Within r2SCAN+U, HgNi3O4 (Pmmm) is found to have a largest atom-resolved magnetic moment of 1.68 μB, a magnetisation μ0M of 0.00 T, a Fermi-level spin polarization magnitude of 0.00 % and an energy gain of the FM state over the most stable alternative spin configuration of -67 meV per magnetic atom.

Within r2SCAN+rVV10, Sn2VO4F (P-1) is found to have a largest atom-resolved magnetic moment of 1.33 μB, a magnetisation μ0M of 0.00 T, a Fermi-level spin polarization magnitude of 0.00 % and an energy gain of the FM state over the most stable alternative spin configuration of -45 meV per magnetic atom.

Within r2SCAN+U+rVV10, BiFe3O6 (P6_3/mcm) is found to have a largest atom-resolved magnetic moment of 3.88 μB, a magnetisation μ0M of 0.00 T and an energy gain of the FM state over the most stable alternative spin configuration of -74 meV per magnetic atom.

VWO4 (Cmmm) was studied in r2SCAN+U, where its largest atom-resolved magnetic moment equals 1.55 μB, its magnetisation μ0M equals 0.53 T and its energy gain of the FM state over the most stable alternative spin configuration equals 10 meV per magnetic atom.

MgPdV2O6 (P1) was studied in r2SCAN+U, where its largest atom-resolved magnetic moment equals 0.77 μB, its magnetisation μ0M equals 0.21 T and its energy gain of the FM state over the most stable alternative spin configuration equals 3 meV per magnetic atom.

Within hybrid DFT (HSE06), Fe2W2O9 (Cmc2_1) is found to have a largest atom-resolved magnetic moment of 3.71 μB, a magnetisation μ0M of 0.00 T and an energy gain of the FM state over the most stable alternative spin configuration of -169 meV per magnetic atom.

Within DFT (r2SCAN), Er2Fe15Co2 (R-3m) (remark: 4f moments left out) is found to have a largest atom-resolved magnetic moment of 2.83 μB, a magnetisation μ0M of 1.91 T, a Fermi-level spin polarization magnitude of 43 % and an energy gain of the FM state over the most stable alternative spin configuration of 211 meV per magnetic atom.

Within DFT (r2SCAN), ZrVGe (P-62m) is found to have a largest atom-resolved magnetic moment of 1.74 μB, a magnetisation μ0M of 0.00 T, a Fermi-level spin polarization magnitude of 0.00 % and an energy gain of the FM state over the most stable alternative spin configuration of -66 meV per magnetic atom.

Within DFT (r2SCAN), V3Co (Fm-3m) is found to have a largest atom-resolved magnetic moment of 1.32 μB, a magnetisation μ0M of 0.19 T, a Fermi-level spin polarization magnitude of 25 % and an energy gain of the FM state over the most stable alternative spin configuration of 11.6 meV per magnetic atom.

Within DFT (r2SCAN), Cu2RuWO6 (Pc) is found to have a largest atom-resolved magnetic moment of 0.89 μB, a magnetisation μ0M of 0.21 T, a Fermi-level spin polarization magnitude of 100 % and an energy gain of the FM state over the most stable alternative spin configuration of 13 meV per magnetic atom.

Within DFT (r2SCAN), Heusler Fe2VSi is found to have a largest atom-resolved magnetic moment of 1.45 μB, a magnetisation μ0M of 0.00 T and a Fermi-level spin polarization magnitude of 0.00 %.

Within r2SCAN+U, TiVO3 (R3c) is found to have a largest atom-resolved magnetic moment of 1.96 μB, a magnetisation μ0M of 0.00 T and an energy gain of the FM state over the most stable alternative spin configuration of -57.9 meV per magnetic atom.